Rb2I2BrCl (space group Cm)
functional: hybrid DFT (HSE06)
calculated E<sub>g</sub>: 3.0 eV

LaPtInGa2 (space group F222)
functional: r2SCAN+D3(BJ)
average volume per atom: 21 Å³ per atom

NiRhY (space group Imma, no. 74)
functional: DFT (r2SCAN)
average volume per atom: 16 Å³ per atom

AlGaPBi (space group Cc)
functional: TASK
calculated minimum direct band gap: 1.499 eV